Computed values

Q: What does HSE06 hybrid DFT give for Mg2ScCu (F-43m)?
A: The frequency of the lowest Γ-point optical mode (negative values denote imaginary frequencies) is 114.3 cm^-1.

Task: estimate the r2SCAN meta-GGA result for trigonal HgMgTe2 (P3m1, no. 156).
Answer: calculated electronic band gap 0.6 eV

Task: estimate the PET-MAD-S 1.6 (machine-learned potential) result for GeTaSi2C3Sn (Cm).
Answer: polycrystalline shear modulus in the Voigt-Reuss-Hill approximation 55.61 GPa, Hill-averaged Young's modulus 147.8 GPa, Voigt-Reuss-Hill Poisson ratio ν_VRH 0.329, longitudinal acoustic velocity (polycrystalline average) 5.887 km/s, polycrystalline transverse sound velocity 2.974 km/s and ΘD (elastic) 399.6 K

Q: What does r2SCAN meta-GGA give for rhombohedral STe3Zn4 (R3m, no. 160)?
A: The volume is 26 Å3/atom.

In the lab, Y2O3 (Ia-3) shows a band gap of 5.6 eV (approximate).
Task: estimate the r²SCAN+rVV10 result for A-type yttrium oxide.
Answer: calculated electronic band gap 4.7 eV

Task: estimate the r2SCAN meta-GGA result for tetragonal La3MgN (P4/mmm, no. 123).
Answer: density of electronic states g(E) within roughly 0.2 eV on either side of the Fermi level 0.893 states/eV per atom, ħω_p (directional average) 3.940 eV, intraband plasma energy for polarisation parallel to the basal plane 4.064 eV, Drude plasma energy ħω_p along the c axis 3.679 eV, bulk resistivity × MFP, directional mean 14.17 10⁻¹⁶ Ω m² and ρλ figure of merit for basal-plane transport 12.67 10⁻¹⁶ Ω m²

Q: What does SevenNet-0 (machine-learned potential) give for hexagonal AuCa2CuP2 (P-6m2, no. 187)?
A: The heat of formation is -0.9 eV per atom.

Q: What does DFT (PBEsol) give for Ti6Zn2C (P4/mmm)?
A: The calculated electronic band gap is 0.0 eV.

Task: estimate the PBEsol+SOC result for rhombohedral cesium hexafluoroosmate(V) (R-3m, no. 166) (remark: doubtful).
Answer: me* 9.01 m_e

Task: estimate the rVV10+SOC result for tetragonal Ba2HfS2Se2 (I4/mmm, no. 139) (-1.2% biaxial strain in the (001) plane).
Answer: volume 29 Å3/atom

Task: estimate the DFT-LDA result for trigonal BrClV (P3m1, no. 156) (remark: not the ground state).
Answer: highest spin moment of any atom 2.458 μ_B, polycrystalline shear modulus in the Voigt-Reuss-Hill approximation 18.59 GPa, Hill-averaged Young's modulus 47.80 GPa, elastic constant C11 88.15 GPa, elastic constant C12 28.93 GPa and elastic constant C13 21.65 GPa

Task: estimate the BEEF-vdW result for tetragonal Al2InP2Sb (I-4m2, no. 119).
Answer: direction-averaged hole mass mh (harmonic mean) 0.210 m_e, polycrystalline shear modulus in the Voigt-Reuss-Hill approximation 35.16 GPa, Hill-averaged Young's modulus 88.53 GPa, elastic constant C11 115.6 GPa and elastic constant C12 23.13 GPa

Q: What does DD-r²SCANH give for orthorhombic O6Si2Sn (Ima2, no. 46)?
A: The calculated electronic band gap is 7.6 eV.

Task: estimate the DFT (PBEsol) result for RbTaO3 (R-3) (on the lattice of KTaO3).
Answer: frequency of the lowest Γ-point optical mode (negative values denote imaginary frequencies) 91.57 cm^-1

Task: estimate the HSE06 hybrid DFT result for ScGaAl2N4 (Cmmm) (+1.5% uniaxial strain along [100]).
Answer: volume 9 Å3/atom

Q: What does r2SCAN meta-GGA give for Zr2PdNiCu2In2 (P-4m2)?
A: The density of electronic states g(E) within roughly 0.2 eV on either side of the Fermi level is 0.397 states/eV per atom.